BEEF-vdW on rev-vdW-DF2 geometries predicts that an ordered monolayer of the silanetriol C11H27NO3Si (O-H* + R-Si(OH)3 → O-Si(OH)2R* + H2O, R = 11-aminoundecyl) on β-Si3N4(0001) with 6.0 OH and 6.0 NH per nm² (2 molecules per nm², 1 per cell) (remark: not checked against measurements; the silanes aren't cross-linked; the uncoated surface has a lower, rebuilt form) has a reaction energy per molecule (from the uncoated surface and the gas, negative if favourable) of -1.35 eV.